TiTaN2 (P-6m2) was studied in DFT (PBE), where its volume equals 10 Å3/atom.

Within DFT (PBEsol), Ga6P5As (Cm) is found to have an E_f of -0.4 eV atom⁻¹.

A sheet of InGaTe2 was studied in PBEsol+D3, where its calculated Eg (direct) equals 1.474 eV.

A sheet of BP (two layers, parallel, B over B) was studied in rev-vdW-DF2, where its calculated energy gap equals 0.3 eV.